r2SCAN run on MgBeZn2Se4 (Aem2) finished: volume = 22.0 Å³ per atom